O vacancy with 2 Al in place of Hf and Zr beside it near the interface of orthorhombic Hf0.5Zr0.5O2(100) on amorphous SiO2, located 0.3 Å inside the orthorhombic Hf<sub>0.5</sub>Zr<sub>0.5</sub>O<sub>2</sub> layer from interface 1 / TASK (remark: one site in one model; one charge is only metastable; the same calculation in HSE06 missed its lab check) / position of the 0/-1 level above the valence-band top of orthorhombic Hf<sub>0.5</sub>Zr<sub>0.5</sub>O<sub>2</sub> 5.24 eV
an O vacancy near the interface of orthorhombic Hf0.5Zr0.5O2(100) on amorphous Al2O3, 0.0 Å into the amorphous Al2O3 from interface 1, at a site bonded to 2 Al + 1 Hf + 1 Zr / TASK (remark: one site in one model; the glass itself may hold the carrier; the same calculation in HSE06 missed its lab check) / position of the 0/-1 level above the valence-band top of orthorhombic Hf<sub>0.5</sub>Zr<sub>0.5</sub>O<sub>2</sub> 4.94 eV